First-principles data

We ran r²SCAN on gallium replacing silicon paired with a carbon-site vacancy in 4H-silicon carbide (in its lowest form at each charge) (remark: not checked against measurements) and found that its lowest eigenvalue of the elastic dipole tensor in charge state -1, with the Fermi level at the VBM (positive for lattice expansion) is -7.0 eV, its middle principal elastic dipole moment at charge -1, Fermi level at VBM (sign convention: positive expands the crystal) is -3.2 eV and its elastic dipole tensor, max. principal value (q = -1, EF at VBM, > 0 for expansion) is 16.6 eV.
We ran GGA-PBEsol on interstitial gold in hexagonal lanthanum oxide (in the lowest form on its migration path) (remark: a rival form or path lies close; not checked against measurements) and found that its lowest eigenvalue of the elastic dipole tensor in charge state +1, with the Fermi level at the VBM (positive for lattice expansion) is 13.1 eV, its middle principal elastic dipole moment at charge +1, Fermi level at VBM (sign convention: positive expands the crystal) is 14.9 eV and its elastic dipole tensor, max. principal value (q = +1, EF at VBM, > 0 for expansion) is 30.6 eV.
We ran DD-r²SCAN on Si on Hf's site next to Ta on Hf's site in HfO2 (Pca21) (in its lowest form at each charge) (remark: not checked against measurements) and found that its lowest eigenvalue of the elastic dipole tensor in charge state +1, with the Fermi level at the VBM (positive for lattice expansion) is -16.1 eV, its middle principal elastic dipole moment at charge +1, Fermi level at VBM (sign convention: positive expands the crystal) is -4.6 eV and its elastic dipole tensor, max. principal value (q = +1, EF at VBM, > 0 for expansion) is 6.9 eV.
When lanthanum replacing aluminum in alpha-alumina (R-3c, rhombohedral) (in its lowest form at each charge) is calculated with HSEsol (remark: the supercell may bias an open shell's anisotropy; not checked against measurements), the lowest eigenvalue of the elastic dipole tensor in charge state +2, with the Fermi level at the VBM (positive for lattice expansion) is 25.6 eV, the middle principal elastic dipole moment at charge +2, Fermi level at VBM (sign convention: positive expands the crystal) is 31.1 eV and the elastic dipole tensor, max. principal value (q = +2, EF at VBM, > 0 for expansion) is 38.4 eV.
When substitutional aluminum paired with substitutional nitrogen in cubic C (carbon) (Fd-3m, cubic) (in its lowest form at each charge) is calculated with HSE, the lowest eigenvalue of the elastic dipole tensor in charge state -1, with the Fermi level at the VBM (positive for lattice expansion) is 23.2 eV, the middle principal elastic dipole moment at charge -1, Fermi level at VBM (sign convention: positive expands the crystal) is 27.2 eV and the elastic dipole tensor, max. principal value (q = -1, EF at VBM, > 0 for expansion) is 49.0 eV.
We ran HSE on fluorine replacing oxygen paired with hafnium replacing yttrium in cubic yttrium oxide (Ia-3, cubic) (in its lowest form at each charge) (remark: the pair may not be bound; not checked against measurements) and found that its lowest eigenvalue of the elastic dipole tensor in charge state +2, with the Fermi level at the VBM (positive for lattice expansion) is -5.1 eV, its middle principal elastic dipole moment at charge +2, Fermi level at VBM (sign convention: positive expands the crystal) is -4.7 eV and its elastic dipole tensor, max. principal value (q = +2, EF at VBM, > 0 for expansion) is -3.5 eV.
When interstitial indium in zircon (ZrSiO4) (in the lowest form on its migration path) is calculated with GGA-PBEsol (remark: a rival form or path lies close; not checked against measurements), the lowest eigenvalue of the elastic dipole tensor in charge state +3, with the Fermi level at the VBM (positive for lattice expansion) is 18.3 eV, the middle principal elastic dipole moment at charge +3, Fermi level at VBM (sign convention: positive expands the crystal) is 22.3 eV and the elastic dipole tensor, max. principal value (q = +3, EF at VBM, > 0 for expansion) is 33.9 eV.
We ran HSE on interstitial nitrogen in rutile tin dioxide (in the lowest form on its migration path) (remark: a rival form or path lies close; the supercell may bias an open shell's anisotropy; not checked against measurements) and found that its lowest eigenvalue of the elastic dipole tensor in charge state +1, with the Fermi level at the VBM (positive for lattice expansion) is -2.3 eV, its middle principal elastic dipole moment at charge +1, Fermi level at VBM (sign convention: positive expands the crystal) is 15.4 eV and its elastic dipole tensor, max. principal value (q = +1, EF at VBM, > 0 for expansion) is 25.0 eV.
When yttrium replacing scandium paired with a scandium-site vacancy in bixbyite scandium oxide (in the lowest form on its migration path) is calculated with r²SCAN (remark: a rival form or path lies close; not checked against measurements), the lowest eigenvalue of the elastic dipole tensor in charge state -3, with the Fermi level at the VBM (positive for lattice expansion) is 14.1 eV, the middle principal elastic dipole moment at charge -3, Fermi level at VBM (sign convention: positive expands the crystal) is 19.1 eV and the elastic dipole tensor, max. principal value (q = -3, EF at VBM, > 0 for expansion) is 24.5 eV.
We ran HSE on germanium replacing zirconium paired with germanium replacing zirconium in monoclinic zirconia (in its lowest form at each charge) (remark: not checked against measurements) and found that its lowest eigenvalue of the elastic dipole tensor in charge state 0 (positive for lattice expansion) is -17.6 eV, its P2 (q = 0), elastic dipole tensor eigenvalue with P1 ≤ P2 ≤ P3 (positive for expansion) is -12.0 eV and its largest principal value of the elastic dipole tensor in charge state 0 (positive for lattice expansion) is 2.1 eV.
We ran HSE on zirconium replacing boron paired with a boron-site vacancy in cubic boron arsenide (in the lowest form on its migration path) (remark: a rival form or path lies close; not checked against measurements) and found that its lowest eigenvalue of the elastic dipole tensor in charge state -2, with the Fermi level at the VBM (positive for lattice expansion) is -2.0 eV, its middle principal elastic dipole moment at charge -2, Fermi level at VBM (sign convention: positive expands the crystal) is 23.4 eV and its elastic dipole tensor, max. principal value (q = -2, EF at VBM, > 0 for expansion) is 24.2 eV.
We ran DD-r²SCAN on boron replacing magnesium paired with lithium replacing magnesium in MgO (magnesium oxide) (in its lowest form at each charge) (remark: not checked against measurements) and found that its lowest eigenvalue of the elastic dipole tensor in charge state 0 (positive for lattice expansion) is -3.4 eV, its P2 (q = 0), elastic dipole tensor eigenvalue with P1 ≤ P2 ≤ P3 (positive for expansion) is -1.2 eV and its largest principal value of the elastic dipole tensor in charge state 0 (positive for lattice expansion) is 5.7 eV.
We ran HSE on hafnium replacing aluminum paired with zinc replacing aluminum in AlN (aluminum nitride) (in its lowest form at each charge) (remark: not checked against measurements) and found that its lowest eigenvalue of the elastic dipole tensor in charge state 0 (positive for lattice expansion) is 11.5 eV, its P2 (q = 0), elastic dipole tensor eigenvalue with P1 ≤ P2 ≤ P3 (positive for expansion) is 17.2 eV and its largest principal value of the elastic dipole tensor in charge state 0 (positive for lattice expansion) is 17.8 eV.
We ran HSE on magnesium replacing indium paired with magnesium replacing indium in bixbyite indium oxide (Ia-3, cubic) (in its lowest form at each charge) (remark: not checked against measurements) and found that its lowest eigenvalue of the elastic dipole tensor in charge state 0 (positive for lattice expansion) is -12.2 eV, its P2 (q = 0), elastic dipole tensor eigenvalue with P1 ≤ P2 ≤ P3 (positive for expansion) is -7.6 eV and its largest principal value of the elastic dipole tensor in charge state 0 (positive for lattice expansion) is -3.6 eV.
We ran HSE on iridium replacing gallium in beta-gallium oxide (in its lowest form at each charge) (remark: not checked against measurements) and found that its lowest eigenvalue of the elastic dipole tensor in charge state 0 (positive for lattice expansion) is 2.0 eV, its P2 (q = 0), elastic dipole tensor eigenvalue with P1 ≤ P2 ≤ P3 (positive for expansion) is 4.6 eV and its largest principal value of the elastic dipole tensor in charge state 0 (positive for lattice expansion) is 5.5 eV.
When nitrogen replacing oxygen paired with titanium replacing hafnium in ordered Hf0.5Zr0.5O2 (Pc, monoclinic) (an ordered alloy, in its lowest form at each charge) is calculated with HSE (remark: not checked against measurements), the lowest eigenvalue of the elastic dipole tensor in charge state +3, with the Fermi level at the VBM (positive for lattice expansion) is -4.0 eV, the middle principal elastic dipole moment at charge +3, Fermi level at VBM (sign convention: positive expands the crystal) is 0.2 eV and the elastic dipole tensor, max. principal value (q = +3, EF at VBM, > 0 for expansion) is 9.0 eV.
We ran DD-r²SCAN on Bi on Ge's site next to P on Ge's site in diamond-cubic Ge (Fd-3m) (in its lowest form at each charge) and found that its lowest eigenvalue of the elastic dipole tensor in charge state 0 (positive for lattice expansion) is 3.4 eV, its P2 (q = 0), elastic dipole tensor eigenvalue with P1 ≤ P2 ≤ P3 (positive for expansion) is 3.4 eV and its largest principal value of the elastic dipole tensor in charge state 0 (positive for lattice expansion) is 10.6 eV.
We ran r²SCAN on nickel replacing hafnium in tetragonal HfSiO4 (hafnium silicate) (I41/amd, tetragonal) (in its lowest form at each charge) (remark: the supercell may bias an open shell's anisotropy; not checked against measurements) and found that its lowest eigenvalue of the elastic dipole tensor in charge state 0 (positive for lattice expansion) is -5.0 eV, its P2 (q = 0), elastic dipole tensor eigenvalue with P1 ≤ P2 ≤ P3 (positive for expansion) is 3.3 eV and its largest principal value of the elastic dipole tensor in charge state 0 (positive for lattice expansion) is 10.8 eV.
We ran DD-r²SCAN on lithium replacing gallium paired with interstitial beryllium in GaN (gallium nitride) (in its lowest form at each charge) (remark: not checked against measurements) and found that its lowest eigenvalue of the elastic dipole tensor in charge state +1, with the Fermi level at the VBM (positive for lattice expansion) is -1.0 eV, its middle principal elastic dipole moment at charge +1, Fermi level at VBM (sign convention: positive expands the crystal) is 1.4 eV and its elastic dipole tensor, max. principal value (q = +1, EF at VBM, > 0 for expansion) is 9.3 eV.
When palladium replacing germanium in rutile germanium dioxide (in its lowest form at each charge) is calculated with DD-r²SCAN (remark: the supercell may bias an open shell's anisotropy; not checked against measurements), the lowest eigenvalue of the elastic dipole tensor in charge state -1, with the Fermi level at the VBM (positive for lattice expansion) is 7.3 eV, the middle principal elastic dipole moment at charge -1, Fermi level at VBM (sign convention: positive expands the crystal) is 16.7 eV and the elastic dipole tensor, max. principal value (q = -1, EF at VBM, > 0 for expansion) is 18.6 eV.
We ran r²SCAN on substitutional gold paired with a vacancy in Nb (niobium) (in the lowest form on its migration path) (remark: the same calculation in PBEsol missed its lab check) and found that its lowest principal value of the force dipole tensor (positive when it dilates the crystal) is -10.8 eV, its second-largest principal component of the elastic dipole tensor (positive if the defect expands the lattice) is -10.8 eV and its largest eigenvalue of the defect force-dipole tensor (positive when the defect expands the lattice) is -8.5 eV.
When substitutional bismuth paired with substitutional platinum in Si (silicon) (in its lowest form at each charge) is calculated with DD-r²SCAN (remark: the spin is unsure), the lowest eigenvalue of the elastic dipole tensor in charge state 0 (positive for lattice expansion) is 0.8 eV, the P2 (q = 0), elastic dipole tensor eigenvalue with P1 ≤ P2 ≤ P3 (positive for expansion) is 8.2 eV and the largest principal value of the elastic dipole tensor in charge state 0 (positive for lattice expansion) is 17.2 eV.
When S on O's site next to interstitial Na in α-quartz SiO2 (P3221) (in its lowest form at each charge) is calculated with HSE (remark: depends on the cell's size; not checked against measurements), the lowest eigenvalue of the elastic dipole tensor in charge state -1, with the Fermi level at the VBM (positive for lattice expansion) is 2.3 eV, the middle principal elastic dipole moment at charge -1, Fermi level at VBM (sign convention: positive expands the crystal) is 7.8 eV and the elastic dipole tensor, max. principal value (q = -1, EF at VBM, > 0 for expansion) is 16.0 eV.
We ran HSE on interstitial manganese in c-boron nitride (in the lowest form on its migration path) (remark: a rival form or path lies close; not checked against measurements) and found that its lowest eigenvalue of the elastic dipole tensor in charge state +2, with the Fermi level at the VBM (positive for lattice expansion) is 22.7 eV, its middle principal elastic dipole moment at charge +2, Fermi level at VBM (sign convention: positive expands the crystal) is 32.7 eV and its elastic dipole tensor, max. principal value (q = +2, EF at VBM, > 0 for expansion) is 58.2 eV.
When silver replacing gallium in GaAs (gallium arsenide) (in its lowest form at each charge) is calculated with DD-r²SCAN, the lowest eigenvalue of the elastic dipole tensor in charge state 0 (positive for lattice expansion) is -0.2 eV, the P2 (q = 0), elastic dipole tensor eigenvalue with P1 ≤ P2 ≤ P3 (positive for expansion) is 0.8 eV and the largest principal value of the elastic dipole tensor in charge state 0 (positive for lattice expansion) is 7.0 eV.
We ran HSE on cadmium replacing gallium paired with oxygen replacing phosphorus in GaP (gallium phosphide) (in its lowest form at each charge) (remark: not checked against measurements) and found that its lowest eigenvalue of the elastic dipole tensor in charge state 0 (positive for lattice expansion) is -5.4 eV, its P2 (q = 0), elastic dipole tensor eigenvalue with P1 ≤ P2 ≤ P3 (positive for expansion) is -5.4 eV and its largest principal value of the elastic dipole tensor in charge state 0 (positive for lattice expansion) is -2.4 eV.
When interstitial helium in rhombohedral lanthanum aluminate (R-3c, rhombohedral) (in the lowest form on its migration path) is calculated with GGA-PBEsol (remark: rough, as the host's stress is far from linear; depends on the cell's size; not checked against measurements), the lowest eigenvalue of the elastic dipole tensor in charge state 0 (positive for lattice expansion) is -0.4 eV, the P2 (q = 0), elastic dipole tensor eigenvalue with P1 ≤ P2 ≤ P3 (positive for expansion) is 8.9 eV and the largest principal value of the elastic dipole tensor in charge state 0 (positive for lattice expansion) is 13.0 eV.
We ran HSE on C on N's site next to a vacancy of N in Si2N2O (Cmc21) (in its lowest form at each charge) (remark: the pair may not be bound; not checked against measurements) and found that its lowest eigenvalue of the elastic dipole tensor in charge state -2, with the Fermi level at the VBM (positive for lattice expansion) is -9.6 eV, its middle principal elastic dipole moment at charge -2, Fermi level at VBM (sign convention: positive expands the crystal) is 8.1 eV and its elastic dipole tensor, max. principal value (q = -2, EF at VBM, > 0 for expansion) is 25.2 eV.
When silver replacing zinc paired with lithium replacing zinc in ZnO (zinc oxide) (in its lowest form at each charge) is calculated with DD-r²SCAN (remark: not checked against measurements), the lowest eigenvalue of the elastic dipole tensor in charge state -1, with the Fermi level at the VBM (positive for lattice expansion) is -0.2 eV, the middle principal elastic dipole moment at charge -1, Fermi level at VBM (sign convention: positive expands the crystal) is 2.0 eV and the elastic dipole tensor, max. principal value (q = -1, EF at VBM, > 0 for expansion) is 5.1 eV.
When nitrogen replacing selenium paired with interstitial hydrogen in ZnSe (zinc selenide) (in its lowest form at each charge) is calculated with DD-r²SCAN (remark: not checked against measurements), the lowest eigenvalue of the elastic dipole tensor in charge state 0 (positive for lattice expansion) is -6.6 eV, the P2 (q = 0), elastic dipole tensor eigenvalue with P1 ≤ P2 ≤ P3 (positive for expansion) is -6.6 eV and the largest principal value of the elastic dipole tensor in charge state 0 (positive for lattice expansion) is -0.9 eV.
We ran RPBE on S on Pt's site in Pt (Fm-3m) (remark: the same calculation in PBEsol missed its lab check) and found that its lowest principal value of the force dipole tensor (positive when it dilates the crystal) is 3.9 eV, its second-largest principal component of the elastic dipole tensor (positive if the defect expands the lattice) is 5.4 eV and its largest eigenvalue of the defect force-dipole tensor (positive when the defect expands the lattice) is 5.4 eV.
We ran DD-r²SCAN on Hf on Si's site next to Hf on Si's site in beta-Si3N4 (P63/m) (in its lowest form at each charge) (remark: the supercell may bias an open shell's anisotropy; not checked against measurements) and found that its lowest eigenvalue of the elastic dipole tensor in charge state -1, with the Fermi level at the VBM (positive for lattice expansion) is 29.8 eV, its middle principal elastic dipole moment at charge -1, Fermi level at VBM (sign convention: positive expands the crystal) is 41.0 eV and its elastic dipole tensor, max. principal value (q = -1, EF at VBM, > 0 for expansion) is 57.0 eV.